{"compound": "Ca5Ir3O12", "space_group": "#189", "system": "Mn_Ir defect, 1 in 6", "method": "r²SCAN+rVV10", "remark": "doubtful: the cells may be in different spin or electronic states, so their differences needn't come from the stated change", "ΔE_sub [eV]": -4.30}
{"compound": "TiMo7", "space_group": "#123", "system": "neutral Mo_Ti defect, 32-atom cell", "method": "SG4", "density of states N(E) averaged over approximately EF ± 0.4 eV [states/eV per atom]": 0.536}
{"compound": "Sc5CoAg4", "space_group": "P4/mmm", "method": "PBEsol", "remark": "without LO-TO splitting", "ω_max(Γ) [cm⁻¹]": 267}
{"compound": "strontium zirconium oxide", "space_group": "#62", "system": "In_Zr defect, 1 in 8", "method": "r2SCAN", "ΔE_sub [eV]": 8.05}
{"compound": "MgTiZn6", "space_group": "#123", "system": "Cd_Mg defect, 1 in 4", "method": "MACE-MPA-0 (machine-learned potential)", "ΔE_sub [eV]": 0.53}
{"compound": "CrRh2Se4", "space_group": "#2", "system": "neutral V_Rh defect, 28-atom cell, from the pure elements", "method": "PBEsol", "energy of formation [eV]": 0.30}
{"compound": "AuBi2Sb", "space_group": "#166", "system": "(10-10)-oriented surface, 5.0 Å film", "method": "HSE06", "E_vac − EF [eV]": 3.87}
{"compound": "Zn4N2HF", "space_group": "#22", "method": "r2SCAN", "enthalpy of mixing ΔH_mix from the I41/amd end members Zn2NF and Zn2NH [meV atom⁻¹]": 10.15}
{"compound": "PtAuGa2", "space_group": "#164", "system": "Si_Ga defect, 5.56% Si", "method": "WC", "density of states N(E) averaged over approximately EF ± 0.4 eV [states/eV per atom]": 0.375}
{"compound": "Ca2SnTe3", "space_group": "#164", "system": "(11-20)-oriented surface, 4.5 Å film", "method": "TASK", "ionization potential (IP) [eV]": 4.99}
{"compound": "Hf4NbN4", "space_group": "#87", "system": "neutral Nb_Hf defect, 36-atom cell, from the pure elements", "method": "r2SCAN", "energy of formation [eV]": 1.09}
{"compound": "YbMn2Ge2", "space_group": "#139", "system": "(100)-oriented surface, 5.8 Å film", "method": "HSE06", "remark": "doubtful", "E_vac − EF [eV]": 3.73}
{"compound": "Sc4Pb5Ge3", "space_group": "#8", "method": "PBEsol", "longitudinal wave velocity of the polycrystalline aggregate [km/s]": 3.552, "polycrystalline transverse sound velocity [km/s]": 1.914, "Debye temperature derived from elastic moduli [K]": 225.3}
{"compound": "AuSnInSe3", "space_group": "#63", "method": "HSE06", "theoretical minimum direct energy gap [eV]": 1.085}
{"compound": "YCo2Si2", "space_group": "I4/mmm", "system": "(100) surface, 7.7 Å film", "method": "MS-B86bl", "E_vac − EF [eV]": 4.10}
{"compound": "Ra2YOsO6", "space_group": "I4/mmm", "system": "neutral Y-on-Os antisite, 40-atom cell", "method": "r2SCAN", "remark": "not the ground state", "total spin magnetic moment of the cell [μB]": 7, "largest local magnetic moment (spin contribution) [μB]": 1.224}
{"compound": "NbTeBr3", "space_group": "#13", "system": "neutral V_Nb defect, 40-atom cell", "method": "r²SCAN+D3(BJ)", "total spin magnetic moment of the cell [μB]": 1, "largest local magnetic moment (spin contribution) [μB]": 0.365}
{"compound": "FeCu2Al4", "space_group": "#139", "system": "(101)-oriented surface, 11.5 Å film", "method": "LDA", "E_vac − EF [eV]": 4.65}
{"compound": "FrSnAs", "space_group": "#186", "system": "(10-10)-oriented surface, 7.3 Å film", "method": "HSE06", "theoretical band gap Eg [eV]": 0.71}
{"compound": "Ti3Ru3Ir2PtSn3", "space_group": "#44", "method": "r2SCAN", "E_form [eV/atom]": -0.62}
{"compound": "Ga2Al2PSb3", "space_group": "#8", "system": "(010)-oriented surface, 10.5 Å film", "method": "PBEsol", "electron affinity (EA) [eV]": 4.37}
{"compound": "La3Ti2N6", "space_group": "#139", "system": "(101)-oriented surface, 7.7 Å film", "method": "r2SCAN", "surface energy per unit area [J/m²]": 1.25}
{"compound": "SrNiCuSi", "space_group": "P-6m2", "system": "(11-20) surface, 6.1 Å film", "method": "r2SCAN", "⟨dNN⟩ [Å]": 2.481, "film thickness t from the outermost nuclear positions [Å]": 5.169, "smallest interatomic separation [Å]": 2.241}
{"compound": "Ba5Ag", "space_group": "#123", "system": "(110)-oriented surface, 8.8 Å film", "method": "HISS", "remark": "doubtful: it includes the strain energy of another functional's geometry", "surface energy per unit area [J/m²]": 0.30}
{"compound": "CaBi", "space_group": "#123", "system": "(110)-oriented surface, 7.9 Å film", "method": "r2SCAN", "surface energy per unit area [J/m²]": 0.51}
{"compound": "ScIn3S6", "space_group": "#11", "system": "(010)-oriented surface, 5.7 Å film", "method": "LDA", "remark": "doubtful: it includes the strain energy of another functional's geometry", "surface energy per unit area [J/m²]": 0.64}
{"compound": "Ti4GaC3", "space_group": "#194", "method": "vdW-DF2", "density of states N(E) averaged over approximately EF ± 0.4 eV [states/eV per atom]": 0.281}
{"compound": "Sc6InGa5", "space_group": "#71", "method": "r2SCAN", "density of states N(E) averaged over approximately EF ± 0.4 eV [states/eV per atom]": 0.551}
{"compound": "Cs2Cu3HfF12", "space_group": "R-3m", "system": "neutral Cs interstitial, 36-atom cell", "method": "WC", "remark": "not the ground state; doubtful", "total spin magnetic moment of the cell [μB]": 0.082, "largest local magnetic moment (spin contribution) [μB]": 0.037}
{"compound": "Mg3Y3Pd2Au", "space_group": "#189", "method": "PBEsol", "volume per atom [Å3/atom]": 21.4}
{"compound": "GaAl3As3Sb", "space_group": "#156", "method": "MS-PBEl", "remark": "doubtful: it includes the strain energy of another functional's geometry", "E_form [eV/atom]": -0.37}
{"compound": "hexagonal yttrium disilicide", "system": "(10-11)-oriented surface, 15.7 Å film", "expt.": "YSi2 (phase not stated): work function 3.26 eV", "method": "r2SCAN", "E_vac − EF [eV]": 4.07}